Simulation summary

InGaZnO4 (amorphous), In atom (neighbours O at 1.99, 2.12 and 2.20 Å; H at 1.81 Å; nearest metal Ga at 3.17 Å; 1.81 Å from the defect) at an O vacancy holding one H (charge +1; as H on metal; the missing O was bonded to 3 In and 1 Zn; nearest metals In at 2.1 Å, In at 2.3 Å, In at 2.4 Å, Zn at 2.4 Å and Zn at 3.0 Å) by r²SCAN (remark: not checked against measurements; a learned potential made the glass; without the cell's charged background, about 0.2 eV higher per unit of positive charge; with the core hole its sign may differ) → In 1s binding energy shift in the initial-state approximation, relative to the In mean in the pristine film 0.29 eV, In 1s binding energy shift in the initial-state approximation, relative to the same atom without the defect 0.36 eV
the gas-phase abstraction Ir(EtCp)(cod) + H → Ir(cyclo[CH2CH2CHCHCH2CHCHCH])(EtCp) + H2, cod: 1,5-cyclooctadiene by PBE0-D3(BJ)//ωB97X-D3(BJ) (remark: the same calculation in ωB97M-V missed its lab check on activation energies) → enthalpy of the doublet transition state relative to the separated reactants at 298 K 0.4 kJ/mol
Mo4O11 (P21/c) by r2SCAN+rVV10//rev-vdW-DF2 (remark: not checked against measurements; has imaginary modes; its phonons are doubtful) → Gibbs free energy of formation at 200 °C from solid Mo and O2 gas at 1 bar (harmonic approximation) -1.798 eV atom⁻¹, Gibbs free energy of formation at 300 °C from solid Mo and O2 gas at 1 bar (harmonic approximation) -1.734 eV atom⁻¹, Gibbs free energy of formation at 400 °C from solid Mo and O2 gas at 1 bar (harmonic approximation) -1.670 eV atom⁻¹
gas-phase dissociation Mo(NtBu)Cl2 → Mo(NtBu)Cl + Cl by B2GP-PLYP-D3(BJ)//ωB97X-D3(BJ) (remark: not checked against measurements) → D_0 4.30 eV
acetylacetonate release MoO(acac)* → MoO* + acac* on molybdenum (110), acac: acetylacetonate by r2SCAN+rVV10//rev-vdW-DF2 (remark: this method puts whole depositions too far uphill) → reaction energy for separately adsorbed reactants and products 0.58 eV
In-Zn-O in the amorphous phase (In:Zn at. ratio 5:1), In atom (neighbours O at 2.05, 2.07, 2.16, 2.17 and 2.22 Å; nearest metal Zn at 2.91 Å; 4.12 Å from the defect) at interstitial H (charge 0; as H on metal; nearest metals Zn at 1.7 Å, In at 2.1 Å, In at 3.0 Å, In at 3.1 Å and In at 3.2 Å) by HSE06 on r2SCAN geometries (remark: a learned potential made the glass; the structure isn't a minimum in HSE06; this method's Ga and In couplings were 30 to 70% too small in two measured radicals; the isotropic part lacks core polarization; this form is never the stable one in HSE06) → ¹¹⁵In Fermi contact hyperfine coupling -37.3 MHz, A_min(¹¹⁵In) (hyperfine principal value of smallest magnitude) -35.4 MHz, ¹¹⁵In HFCC (intermediate-magnitude principal component) -38.0 MHz, largest-magnitude principal value of the ¹¹⁵In hyperfine tensor -38.6 MHz
amorphous Al3O3N, one H2O molecule, at one cell's lowest site, centred 1.88 Å from the nearest atom of the undisturbed glass, closest contact H to O 1.77 Å by rev-vdW-DF2 on r2SCAN+rVV10 geometries (remark: not checked against measurements; a learned potential made the glass; bonds of the glass change; for the intact gas, which may also react with the glass) → E_sol (vs. free gas, < 0 if bound) -0.04 eV
the aqueous equilibrium [Sc(H2O)7]³⁺ + F⁻ ⇌ [ScF(H2O)5]²⁺ + 2 H2O by r2SCAN-D4/SMD//B3LYP-D4 with no outer waters (remark: the same calculation in ωB97M-V/SMD missed its lab check; the method's mean absolute error on like measurements is 8.8 log units) → base-10 logarithm of the binding constant K at 25 °C 26.4